First-principles data

Formula & Space group & Case & Method & Remark & Result \\
\hline
α-gallium(III) oxide & - & interstitial Zn, using elemental reference phases for the atomic chemical potentials & HSE06 hybrid DFT & a lower state may be missing; not checked against measurements & E_form (EF at midgap) 0.74 eV; favoured charge state with the Fermi energy at the middle of the band gap 2 e; charge-state +2 formation energy (EF at the VB maximum) -3.89 eV \\
gallium antimonide & - & interstitial Mo, using elemental reference phases for the atomic chemical potentials & rev-vdW-DF2 with HSE06 band edges & an unsure finite-size correction; a lower state may be missing; not checked against measurements & E_form (EF at midgap) 3.43 eV; favoured charge state with the Fermi energy at the middle of the band gap 0.00 e \\
α-aluminum oxide & - & Bi dopant on an Al site, using elemental reference phases for the atomic chemical potentials & HSE06 hybrid DFT & not checked against measurements & E_form (EF at midgap) 9.10 eV; favoured charge state with the Fermi energy at the middle of the band gap 0.00 e; charge-state +2 formation energy (EF at the VB maximum) 3.83 eV; charge-state +1 formation energy (EF at the VB maximum) 6.32 eV; charge-state 0 formation energy (EF at the VB maximum) 9.10 eV; charge-state -1 formation energy (EF at the VB maximum) 16.13 eV \\
beta-Si3N4 & P63/m & Cr on Si's site, with the pure elements as reservoirs & HSE06 hybrid DFT & a hybrid suits this metal reservoir poorly; not checked against measurements & E_form (EF at midgap) 2.71 eV; favoured charge state with the Fermi energy at the middle of the band gap -1 e; charge-state +1 formation energy (EF at the VB maximum) 2.53 eV; charge-state 0 formation energy (EF at the VB maximum) 3.04 eV; charge-state -1 formation energy (EF at the VB maximum) 5.59 eV; charge-state -2 formation energy (EF at the VB maximum) 9.75 eV \\
beta-silicon carbide & - & Ge dopant on a C site, using elemental reference phases for the atomic chemical potentials & HSE06 hybrid DFT & not checked against measurements & E_form (EF at midgap) 4.55 eV; favoured charge state with the Fermi energy at the middle of the band gap 0.00 e; charge-state +2 formation energy (EF at the VB maximum) 4.11 eV; charge-state +1 formation energy (EF at the VB maximum) 4.12 eV; charge-state 0 formation energy (EF at the VB maximum) 4.55 eV \\
HfO2 & Pca21 & W on Hf's site, with the pure elements as reservoirs & HSE06 hybrid DFT & a hybrid suits this metal reservoir poorly; not checked against measurements & E_form (EF at midgap) 5.81 eV; favoured charge state with the Fermi energy at the middle of the band gap 1 e; charge-state +2 formation energy (EF at the VB maximum) -0.20 eV; charge-state +1 formation energy (EF at the VB maximum) 2.77 eV; charge-state 0 formation energy (EF at the VB maximum) 6.21 eV; charge-state -1 formation energy (EF at the VB maximum) 11.05 eV \\
α-germanium telluride & - & Be dopant on a Ge site, using elemental reference phases for the atomic chemical potentials & rev-vdW-DF2 with HSE06 band edges & not checked against measurements & E_form (EF at midgap) 0.33 eV; favoured charge state with the Fermi energy at the middle of the band gap 0.00 e \\
tetragonal PbTiO3 & P4mm & Y on Pb's site, with the pure elements as reservoirs & r2SCAN with HSE06 band edges & not checked against measurements & E_form (EF at midgap) -6.10 eV; favoured charge state with the Fermi energy at the middle of the band gap 1 e \\
HfZrO4 & P-1 & C on Hf's site, an ordered alloy, with the pure elements as reservoirs & r2SCAN with HSE06 band edges & not checked against measurements & E_form (EF at midgap) 9.32 eV; favoured charge state with the Fermi energy at the middle of the band gap 0.00 e \\
indium nitride & - & P dopant on a N site, using elemental reference phases for the atomic chemical potentials & rev-vdW-DF2 with HSE06 band edges & an unsure finite-size correction; not checked against measurements & E_form (EF at midgap) 0.75 eV; favoured charge state with the Fermi energy at the middle of the band gap 0.00 e \\
indium arsenide & - & Na dopant on an In site, using elemental reference phases for the atomic chemical potentials & r2SCAN+rVV10 with HSE06 band edges & not checked against measurements & E_form (EF at midgap) 2.06 eV; favoured charge state with the Fermi energy at the middle of the band gap -1 e \\
YAG (YAG) & Ia-3d & interstitial Cl, using elemental reference phases for the atomic chemical potentials & r2SCAN with HSE06 band edges & a lower state may be missing; the guest may have taken a host atom's site; not checked against measurements & E_form (EF at midgap) 5.37 eV; favoured charge state with the Fermi energy at the middle of the band gap -1 e \\
alpha-tin monoxide & P4/nmm & Er dopant on a Sn site, using elemental reference phases for the atomic chemical potentials & HSE06 hybrid DFT & an unsure finite-size correction; the guest's 4f shell is frozen; not checked against measurements & E_form (EF at midgap) -3.81 eV; favoured charge state with the Fermi energy at the middle of the band gap 1 e; charge-state +1 formation energy (EF at the VB maximum) -3.98 eV \\
zinc selenide & - & Cu dopant on a Zn site, using elemental reference phases for the atomic chemical potentials & HSE06 hybrid DFT & not checked against measurements & E_form (EF at midgap) 1.35 eV; favoured charge state with the Fermi energy at the middle of the band gap -1 e; charge-state 0 formation energy (EF at the VB maximum) 1.88 eV; charge-state -1 formation energy (EF at the VB maximum) 2.56 eV \\
wurtzite GaN & P63mc & Er on Ga's site, with the pure elements as reservoirs & r2SCAN with HSE06 band edges & the guest's 4f shell is frozen; not checked against measurements & E_form (EF at midgap) -1.06 eV; favoured charge state with the Fermi energy at the middle of the band gap 0.00 e \\
ferroelectric lithium tantalate & R3c & Zn dopant on a Ta site, using elemental reference phases for the atomic chemical potentials & rev-vdW-DF2 with HSE06 band edges & not checked against measurements & E_form (EF at midgap) 7.74 eV; favoured charge state with the Fermi energy at the middle of the band gap -3 e \\